DFT results

transition-state theory on r2SCAN+rVV10 gives the reaction [C6H6N]* + Mo(CO)6 → [C6H6N]Mo(CO)5* + CO at a full inhibitor layer of aniline (bound by aniline + OH* → C6H6N* + H2O; 4.5 per nm²) on non-crystalline Al₂O₃ with 7.2 surface OH groups per square nanometer (cell footprint 1.11 nm², gas pressure set to 10 Pa) (remark: not checked against measurements; from a constrained structure, not a true saddle; one patch of a glass that a learned potential made; the slab has a lower form; with estimated vibrations) a Arrhenius activation energy of the reaction from the adsorbed state (250 °C) of 6.13 eV, a log10 of the prefactor of the reaction from the adsorbed state in s⁻¹ (250 °C) of 12.3, a log10 of the rate constant of the reaction from the adsorbed state in s⁻¹ (250 °C) of -46.8 and a log10 of the reaction probability per collision (250 °C) of -60.9. transition-state theory on r2SCAN+rVV10 gives the reaction O-H* + SnCl4 → O-SnCl3* + HCl on non-crystalline SiO₂ with 4.1 surface OH groups per square nanometer (cell footprint 1.45 nm², gas pressure set to 10 Pa) (remark: this method missed its lab check on sticking probabilities; a lower path may exist; one patch of a glass that a learned potential made; the slab has a lower form) a Arrhenius activation energy of the reaction from the adsorbed state (250 °C) of 0.57 eV, a log10 of the prefactor of the reaction from the adsorbed state in s⁻¹ (250 °C) of 11.8, a log10 of the rate constant of the reaction from the adsorbed state in s⁻¹ (250 °C) of 6.3, a log10 of the reverse rate constant in s⁻¹ (250 °C) of 11.5 and a log10 of the reaction probability per collision (250 °C) of -4.3. transition-state theory on HSE06-D3(BJ)//r2SCAN+rVV10 predicts that the reaction [C2H3O2]* + HfCp2Me2 → Me* + [C2H3O2]Hf(C5H5)2Me* (HfCp2Me2 = bis(cyclopentadienyl)dimethylhafnium) at a full inhibitor layer of acetic acid (bound by AcOH + OH* → C2H3O2* + H2O; 6.7 per nm²) on non-crystalline HfO₂ with 6.7 surface OH groups per square nanometer (cell footprint 1.19 nm², gas pressure set to 10 Pa) (remark: not checked against measurements; from a constrained structure, not a true saddle; one patch of a glass that a learned potential made; with estimated vibrations) has a Arrhenius activation energy of the reaction from the adsorbed state (250 °C) of 1.86 eV, a log10 of the rate constant of the reaction from the adsorbed state in s⁻¹ (250 °C) of -6.6, a log10 of the reverse rate constant in s⁻¹ (250 °C) of 11.9 and a log10 of the forward rate per site in s⁻¹, ignoring the reverse reaction (250 °C) of -13.4. transition-state theory on HSE06-D3(BJ)//r2SCAN+rVV10 gives the reaction O-H* + MoO2Br2 → O-MoO2Br* + HBr on (0001) surface of β-Si₃N₄ with 6.0 OH and 6.0 NH groups per square nanometre (cell footprint 1.50 nm², gas pressure set to 10 Pa) (remark: r2SCAN+rVV10 missed its lab check on sticking probabilities; the slab has a lower form) a Arrhenius activation energy of the reaction from the adsorbed state (250 °C) of 0.86 eV, a log10 of the rate constant of the reaction from the adsorbed state in s⁻¹ (250 °C) of 5.4, a log10 of the reverse rate constant in s⁻¹ (250 °C) of 8.9 and a log10 of the reaction probability per collision (250 °C) of -4.6.